We ran DFT (r2SCAN) on PtSiSb (Pbca) and found that its average vibrational frequency of the platinum atoms is 130 cm-1, its average vibrational frequency of the silicon atoms is 320 cm-1 and its average vibrational frequency of the antimony atoms is 147 cm-1.